DFT results

r²SCAN+rVV10 gives In2CrGeSe6 [C2/c] a VB1–VB2 splitting in the spin channel of the VBM of 0.05 eV.
DFT-r2SCAN gives BiAl5Ca5 [P-6m2, no. 187] an absorption cross section per unit volume of a small sphere in water from 400 to 700 nm of 15 μm²/μm³ and an absorption cross section per unit volume of a small sphere in water from 700 to 1350 nm of 4.3 μm²/μm³.
DFT-r2SCAN predicts that CuLaO2 [P63/mmc, no. 194] has a stiffness matrix element C11 of 162 GPa, a stiffness matrix element C12 of 70.0 GPa, a stiffness matrix element C13 of 78.2 GPa, a stiffness matrix element C33 of 206 GPa and a stiffness matrix element C44 of 10.5 GPa.
r²SCAN+U gives CoRaF6 [P-1, no. 2] an E_f of -2.77 eV/atom.
r²SCAN+rVV10 predicts that KIBr4 [I4/mcm, no. 140] has a CBM effective mass of 0.58 mₑ.
DFT-r2SCAN predicts that InCrTi2 [P4/mmm, no. 123] has a ⟨V_Bader⟩(Ti) of 12.1 Å3, a ⟨V_Bader⟩(Cr) of 17.7 Å3 and a ⟨V_Bader⟩(In) of 24.1 Å3.
r²SCAN+rVV10 gives C10H12AgAsF6N4 [C2/c, no. 15] an E(VB) − E(VB−1) of 0.00 eV.
r²SCAN+rVV10 predicts that C8H10N16O5 [C2/c] has an energy above the ground-state hull of 391 meV per atom, a cohesion energy of 4.58 eV/atom and a mass density of 1.93 g/cm^3.
DFT-r2SCAN predicts that HfRu2Sb [P4/mmm, no. 123] has an absorption cross section per unit volume of a small sphere in water from 400 to 700 nm of 7.6 μm²/μm³ and an absorption cross section per unit volume of a small sphere in water from 700 to 1350 nm of 5.1 μm²/μm³.
DFT-r2SCAN gives Ir3Y4 [R-3m, no. 166] an Y–Ir nearest-neighbor distance of 2.93 angstrom.
r²SCAN+rVV10 predicts that C6H8O4Zn [P-1, no. 2] has a rate of change of the band gap with pressure of 33.9 meV/GPa, a calculated dE_g/d ln V of -0.65 eV, a calculated dE_g^dir/d ln V of -0.65 eV and a bulk modulus (K) of 19.1 GPa.
DFT-r2SCAN predicts that Al2Au8Si [Immm, no. 71] has an Au 5d PDOS at E_F (states/eV/Au atom) of 0.089, an Al 3p PDOS at E_F (states/eV/Al atom) of 0.37 and a Si 3p PDOS at E_F (states/eV/Si atom) of 0.42.
r²SCAN+rVV10 predicts that MgSrBaSbAs [Cmc21, no. 36] has an E_f of -1.19 eV/atom.
r²SCAN+U gives Mn2YSrO6 [Pmn21, no. 31] an average net Bader charge per Sr atom of 1.61 e, an average net Bader charge per Y atom of 2.25 e, an average net Bader charge per Mn atom of 1.90 e and an average net Bader charge per O atom of -1.28 e.
Experiment gives RuLaCa2O6 (P21/c) a Néel temperature of 11.5 K (double perovskite). DFT-r2SCAN gives double perovskite RuLaCa2O6 a T_N of 25 K, a mean-field ordering temperature of 44 K, a Curie–Weiss temperature of -103 K, a spin-wave bandwidth of 13 meV, a highest magnon speed of 8.9 km/s and a lowest magnon propagation speed of 2.0 km/s.
DFT-r2SCAN gives Li4OsH6 [R-3c] a ⟨V_Bader⟩(Li) of 3.7 Å3, a ⟨V_Bader⟩(Os) of 21.1 Å3 and a ⟨V_Bader⟩(H) of 10.3 Å3.
DFT-r2SCAN predicts that In3PtLa3Ge2 [P-62m, no. 189] (remark: metallic, and in good metals electrons carry most of the heat) has a Pugh's ratio B/G of 2.00, a speed of longitudinal sound waves of 3.88 km/s, a transverse speed of sound of 2.12 km/s, an average elastic wave velocity v_m of 2.37 km/s, a Debye characteristic temperature of 241 K and a minimum lattice thermal conductivity κ_min of 0.53 W/(m K).
DFT-r2SCAN predicts that AgPt6Pd3 [P-3m1, no. 164] has a Pd 4d PDOS at E_F (states/eV/Pd atom) of 1.64, a Pt 5d PDOS at E_F (states/eV/Pt atom) of 1.48 and an Ag 4d PDOS at E_F (states/eV/Ag atom) of 0.091.
DFT-r2SCAN gives HfCrAl [Imma] a ⟨V_Bader⟩(Hf) of 17.1 Å3, a ⟨V_Bader⟩(Cr) of 17.4 Å3 and a ⟨V_Bader⟩(Al) of 16.4 Å3.
DFT-r2SCAN gives Sn4VMg [I4/mcm, no. 140] a local magnetic moment on V of 2.33 Bohr magnetons.
r²SCAN+rVV10 gives Y6SbAs2Se3 [C2/m] a stiffness matrix element C46 of -11.2 GPa.
DFT-r2SCAN gives Zn2Rh3Ge [Cmmm, no. 65] a g(E_F) of 0.23 per eV per atom.
DFT-r2SCAN gives Rh3Sm [P63/mmc, no. 194] a real part of the dielectric constant at a wavelength of 633 nm of -11 and an imaginary part of the dielectric function at 633 nm of 31.
r²SCAN+rVV10 gives CdNa2TeS [P3m1, no. 156] a CBM effective mass of 0.17 mₑ.